Computed values

Calculations on C14H12CdN6O6 [P21/c] with r2SCAN+rVV10 shifted to the HSE06 gap yield a refractive index n (λ → ∞) of 1.86, an optical permittivity ε_opt of 3.45, a refractive index at 589 nm of 1.94, a long-wavelength birefringence of 0.303, a birefringence Δn at 589 nm of 0.350 and an Abbe value of 12.
Calculations on Rb(H2SO4)(HSO4) [P21/c] with r2SCAN shifted to the HSE06 gap yield a refractive index n (λ → ∞) of 1.52, an optical permittivity ε_opt of 2.30, a refractive index at 589 nm of 1.53, a long-wavelength birefringence of 0.041, a birefringence Δn at 589 nm of 0.042 and an Abbe value of 88.
With r2SCAN shifted to the HSE06 gap, we obtain for ordered Ba0.2Sr0.8H2 [R-3m] a refractive index n (λ → ∞) of 1.79, an optical permittivity ε_opt of 3.22, a refractive index at 589 nm of 1.85, a long-wavelength birefringence of 0.001, a birefringence Δn at 589 nm of 0.001 and an energy at which direct absorption first reaches 1 per micrometre of 3.37 eV.
Calculations on K2NiF4-type Rb2ZnF4 with r2SCAN shifted to the HSE06 gap yield a refractive index n (λ → ∞) of 1.47, an optical permittivity ε_opt of 2.17, a refractive index at 589 nm of 1.48, a long-wavelength birefringence of 0.001, a birefringence Δn at 589 nm of 0.001 and an Abbe value of 96.
With r2SCAN shifted to the HSE06 gap+SOC, we obtain for Sr6Bi3P [P21/c] a refractive index n (λ → ∞) of 3.10, an optical permittivity ε_opt of 9.60, a refractive index at 589 nm of 3.44, a long-wavelength birefringence of 0.098, a birefringence Δn at 589 nm of 0.320 and an energy at which direct absorption first reaches 1 per micrometre of 0.60 eV.
With r2SCAN+rVV10 shifted to the HSE06 gap, we obtain for YBiCl6 [C2] a refractive index n (λ → ∞) of 1.90, an optical permittivity ε_opt of 3.63, a refractive index at 589 nm of 1.96, a long-wavelength birefringence of 0.062, a birefringence Δn at 589 nm of 0.070 and an Abbe value of 23.
With r2SCAN shifted to the HSE06 gap, we obtain for Ca2AgBiS4 [Fmm2] a refractive index n (λ → ∞) of 2.92, an optical permittivity ε_opt of 8.53, a refractive index at 589 nm of 3.39, a long-wavelength birefringence of 0.199, a birefringence Δn at 589 nm of 0.334 and an energy at which direct absorption first reaches 1 per micrometre of 1.44 eV.
With r2SCAN+U+rVV10 shifted to the HSE06 gap, we obtain for Tl3Mg2MnCl9 [P-3m1] a refractive index n (λ → ∞) of 1.92, an optical permittivity ε_opt of 3.69, a refractive index at 589 nm of 1.96, a long-wavelength birefringence of 0.000, a birefringence Δn at 589 nm of 0.000 and an Abbe value of 31.
With r2SCAN+rVV10 shifted to the HSE06 gap, we obtain for RbInSnBr6 [P312] a refractive index n (λ → ∞) of 1.92, an optical permittivity ε_opt of 3.69, a refractive index at 589 nm of 2.00, a long-wavelength birefringence of 0.049, a birefringence Δn at 589 nm of 0.057 and an Abbe value of 17.
Calculations on BaP4Te2 [Pnma] with r2SCAN+rVV10 shifted to the HSE06 gap yield a refractive index n (λ → ∞) of 3.15, an optical permittivity ε_opt of 9.91, a refractive index at 589 nm of 4.11, a long-wavelength birefringence of 0.485, a birefringence Δn at 589 nm of 1.136 and an energy at which direct absorption first reaches 1 per micrometre of 1.97 eV.
Calculations on KPaWO6 [Imma] with r2SCAN shifted to the HSE06 gap yield a refractive index n (λ → ∞) of 2.01, an optical permittivity ε_opt of 4.03, a refractive index at 589 nm of 2.08, a long-wavelength birefringence of 0.010, a birefringence Δn at 589 nm of 0.008 and an Abbe value of 18.
With r2SCAN shifted to the HSE06 gap, we obtain for Zn2P2O7 [C2] a refractive index n (λ → ∞) of 1.55, an optical permittivity ε_opt of 2.42, a refractive index at 589 nm of 1.57, a long-wavelength birefringence of 0.010, a birefringence Δn at 589 nm of 0.010 and an Abbe value of 70.
Calculations on TlInPaBr6 [P-31c] with r2SCAN+rVV10 shifted to the HSE06 gap yield a refractive index n (λ → ∞) of 1.87, an optical permittivity ε_opt of 3.48, a refractive index at 589 nm of 1.91, a long-wavelength birefringence of 0.070, a birefringence Δn at 589 nm of 0.077 and an Abbe value of 28.
With r2SCAN+rVV10 shifted to the HSE06 gap, we obtain for CsRb5Br6 [C2/m] a refractive index n (λ → ∞) of 1.60, an optical permittivity ε_opt of 2.57, a refractive index at 589 nm of 1.63, a long-wavelength birefringence of 0.000, a birefringence Δn at 589 nm of 0.000 and an Abbe value of 38.
Calculations on PdSO4 [P42/m] with r2SCAN shifted to the HSE06 gap yield a refractive index n (λ → ∞) of 1.89, an optical permittivity ε_opt of 3.57, a refractive index at 589 nm of 1.95, a long-wavelength birefringence of 0.189, a birefringence Δn at 589 nm of 0.229 and an Abbe value of 19.
With r2SCAN shifted to the HSE06 gap, we obtain for ScIn3S6 [P21/m] a refractive index n (λ → ∞) of 2.81, an optical permittivity ε_opt of 7.90, a refractive index at 589 nm of 3.15, a long-wavelength birefringence of 0.123, a birefringence Δn at 589 nm of 0.238 and an energy at which direct absorption first reaches 1 per micrometre of 2.30 eV.